compound	method	remark	result
I4/m Ti4O5(101) contact on I4/mmm Ba4Sb2O(101)	r²SCAN+rVV10 with HSE06 band edges	this method failed a lab check: a barrier's change between two metals on one substrate	n-type barrier height -0.226 eV; p-type barrier height 1.18 eV
bilayer with ZrSeS on top of PtTe2	r²SCAN+rVV10	unreliable, as it has next to no gap	interlayer adhesion energy 14.5 meV/Å^2; separation between the two sheets 3.48 Å; interface dipole Δ 0.326 eV